Calculated properties

1. (11-20) CdZnNCl surface [R3m, No. 160], 5.2-Å-thick slab: MACE-MPA-0 (machine-learned potential) surface energy 0.41 J/m2
2. (11-20) Si2CGe surface [R3m, No. 160], 5.2-Å-thick slab: MACE-MPA-0 (machine-learned potential) surface energy 0.86 J/m2
3. (110) NaCl-type ThS surface, 10.0-Å-thick slab: r2SCAN+SOC (remark: doubtful: it includes the strain energy of another functional's geometry) surface energy 1.31 J/m2
4. (110) Fe2CoPd surface [P4/mmm, No. 123], 7.6-Å-thick slab: PBEsol surface energy 2.36 J/m2
5. (010) Cd3ZnS2Se2 surface [Cm, No. 8], 8.4-Å-thick slab: PBE surface energy 0.27 J/m2
6. (11-20) CuPt-ordered GaAlAs2 surface, 6.1-Å-thick slab: PBE surface energy 0.68 J/m2
7. SnO2 [I4/m], (100) surface, 5.4 Å film: SevenNet-l3i5 (machine-learned potential) surface energy 0.79 J/m2
8. CdIn2 [C2/m], (001) surface, 22.8 Å film: PBEsol surface energy 0.41 J/m2
9. (110) WMo6 surface [C2/m, No. 12], 8.7-Å-thick slab: PET-MAD-S 1.6 (machine-learned potential) surface energy 3.21 J/m2
10. (001) MnP-type PdGe surface, 12.7-Å-thick slab: r2SCAN (remark: doubtful: it includes the strain energy of another functional's geometry) surface energy 1.32 J/m2
11. (100) Mg4ZnO5 surface [C2/m, No. 12], 4.3-Å-thick slab: rigid-ion Morse (force field) surface energy 3.00 J/m2
12. (110) LiAuCuIn surface [F-43m, No. 216], 6.6-Å-thick slab: PET-OMAD-S (machine-learned potential) surface energy 0.86 J/m2